PdNiGeSi (P21/m, monoclinic), neutral Ge-on-Pd antisite, vs. pure elements, 32 atoms/cell by PET-OMat-S (machine-learned potential) => formation enthalpy 2.16 eV
Ti4CN (Cmmm, orthorhombic), neutral missing C atom, vs. pure elements, 24 atoms/cell by LDA => formation enthalpy 2.70 eV
indium digermanate (Fd-3m, cubic), neutral interstitial O, vs. pure elements, 44 atoms/cell by r2SCAN => formation enthalpy 2.19 eV
InGaAs2 (P1), neutral In-on-Ga antisite (site 1 of 3), 24-atom cell, from the pure elements by r2SCAN (remark: doubtful) => formation enthalpy 0.15 eV